DFT results

Q: What does LAK on r2SCAN geometries give for a Ga atom (bonded to 4 O; 3.84 Å from the defect) at an O vacancy (charge 0; the missing O was bonded to 3 Ga; nearest metals Ga at 1.5 Å, In at 2.2 Å, Ga at 2.8 Å, Ga at 2.9 Å and Ga at 3.4 Å) in indium gallium oxide (amorphous, 1 In per 2 Ga) (remark: such values missed their lab check; a learned potential made the glass)?
A: The ⁷¹Ga QCC (C_Q) is 17.0 MHz.

Q: What does HSE06 on r2SCAN geometries give for a Ga atom (bonded to 5 O; 2.52 Å from the defect) at interstitial H (charge +1; as a hydroxyl; nearest metals In at 2.5 Å, Ga at 2.5 Å, Ga at 2.7 Å, Ga at 3.1 Å and Ga at 3.1 Å) in indium gallium oxide (amorphous, 1 In per 1 Ga) (remark: such values missed their lab check; a learned potential made the glass; includes a lasting rearrangement of the glass)?
A: The ⁷¹Ga QCC (C_Q) is -13.8 MHz.

Task: estimate the DFT (r2SCAN) result for a Ga atom (bonded to 4 O; 3.70 Å from the defect) at an O vacancy (charge 0; the missing O was bonded to 2 Ga and 1 Zn; nearest metals Ga at 1.4 Å, Zn at 1.7 Å, Ga at 1.8 Å, Zn at 3.3 Å and Ga at 3.5 Å) in amorphous Ga-Zn oxide (Ga:Zn = 2:1) (remark: such values missed their lab check; a learned potential made the glass).
Answer: ⁷¹Ga QCC (C_Q) 7.8 MHz and asymmetry parameter η of the electric field gradient tensor 0.80

Task: estimate the DFT (r2SCAN) result for a Ga atom (bonded to 4 O; 3.67 Å from the defect) at an O vacancy (charge +2; the missing O was bonded to 1 In, 1 Ga and 1 Zn; nearest metals In at 2.1 Å, Ga at 2.4 Å, Zn at 2.7 Å, Ga at 3.6 Å and Ga at 3.7 Å) in amorphous InGaZnO4 (cooled at 3 K/ps) (remark: such values missed their lab check; a learned potential made the glass; includes a lasting rearrangement of the glass; the sign means little, as η is near 1).
Answer: ⁷¹Ga QCC (C_Q) -19.2 MHz and asymmetry parameter η of the electric field gradient tensor 0.91

Task: estimate the DFT (r2SCAN) result for a Ga atom (bonded to 4 O; 2.88 Å from the defect) at an O vacancy (charge +2; the missing O was bonded to 2 In and 1 Ga; nearest metals In at 2.2 Å, In at 2.2 Å, Ga at 2.9 Å, In at 3.1 Å and Ga at 3.2 Å) in amorphous In-Ga oxide (In:Ga = 2:1) (remark: such values missed their lab check; a learned potential made the glass).
Answer: ⁷¹Ga QCC (C_Q) -13.7 MHz and asymmetry parameter η of the electric field gradient tensor 0.78

Q: What does LAK on r2SCAN geometries give for a Ga atom (bonded to 4 O; 3.28 Å from the defect) at an O vacancy holding one H (charge +1; as H on metal; the missing O was bonded to 1 In and 2 Ga; nearest metals Ga at 1.7 Å, In at 2.7 Å, Ga at 2.9 Å, Ga at 3.0 Å and Zn at 3.1 Å) in amorphous In-Ga-Zn-O (In:Ga:Zn = 1:2:1) (remark: such values missed their lab check; a learned potential made the glass)?
A: The ⁷¹Ga QCC (C_Q) is 17.5 MHz.

Q: What does HSE06 on r2SCAN geometries give for a Ga atom (bonded to 4 O; to 5 O without the defect; 2.28 Å from the defect) at an O vacancy (charge +2; the missing O was bonded to 1 In, 2 Ga and 1 Zn; nearest metals Zn at 2.2 Å, Ga at 2.3 Å, Ga at 2.4 Å, In at 2.5 Å and Zn at 3.4 Å) in amorphous In-Ga-Zn-O (In:Ga:Zn = 3:1:2) (remark: such values missed their lab check; a learned potential made the glass)?
A: The ⁷¹Ga QCC (C_Q) is 14.8 MHz.

Q: What does DFT (r2SCAN) give for a Ga atom (bonded to 4 O at 1.77 to 1.91 Å) in gallium zinc oxide (amorphous, 1 Ga per 1 Zn) (pristine structure from quench run 8) (remark: such values missed their lab check; a learned potential made the glass)?
A: The ⁷¹Ga QCC (C_Q) is -17.3 MHz and the asymmetry parameter η of the electric field gradient tensor is 0.65.

Task: estimate the DFT (r2SCAN) result for a Ga atom (bonded to 4 O; 2.33 Å from the defect) at interstitial H (charge +1; as a hydroxyl; nearest metals Ga at 2.3 Å, Ga at 2.5 Å, Ga at 2.6 Å, Ga at 3.0 Å and Ga at 3.2 Å) in amorphous In-Ga oxide (In:Ga = 1:5) (remark: such values missed their lab check; a learned potential made the glass).
Answer: ⁷¹Ga QCC (C_Q) -15.9 MHz and asymmetry parameter η of the electric field gradient tensor 0.53

Q: What does HSE06 on r2SCAN geometries give for a Ga atom (bonded to 4 O; 3.72 Å from the defect) at interstitial H (charge -1; as a hydroxyl; nearest metals Ga at 2.4 Å, Ga at 2.4 Å, Ga at 2.9 Å, Ga at 3.3 Å and Ga at 3.4 Å) in amorphous-phase Ga2O3 (remark: such values missed their lab check; a learned potential made the glass; metals trap two of the electrons; includes a lasting rearrangement of the glass)?
A: The ⁷¹Ga QCC (C_Q) is 26.5 MHz.

Task: estimate the DFT (r2SCAN) result for a Ga atom (bonded to 5 O; 3.58 Å from the defect) at an O vacancy (charge +2; the missing O was bonded to 2 In and 1 Ga; nearest metals In at 2.3 Å, Ga at 2.7 Å, In at 2.8 Å, Ga at 3.1 Å and Ga at 3.3 Å) in amorphous In-Ga-Zn oxide (In:Ga:Zn = 1:4:1) (remark: such values missed their lab check; a learned potential made the glass; the sign means little, as η is near 1).
Answer: ⁷¹Ga QCC (C_Q) 14.6 MHz and asymmetry parameter η of the electric field gradient tensor 0.90

Task: estimate the DFT (r2SCAN) result for a Ga atom (bonded to 5 O; 3.54 Å from the defect) at an O vacancy holding one H (charge +1; as H on metal; the missing O was bonded to 1 In, 2 Ga and 1 Zn; nearest metals Ga at 2.0 Å, Zn at 2.1 Å, In at 2.3 Å, Ga at 2.4 Å and Ga at 3.4 Å) in amorphous In-Ga-Zn-O (In:Ga:Zn = 2:3:1) (remark: such values missed their lab check; a learned potential made the glass; includes a lasting rearrangement of the glass).
Answer: ⁷¹Ga QCC (C_Q) -7.1 MHz and asymmetry parameter η of the electric field gradient tensor 0.66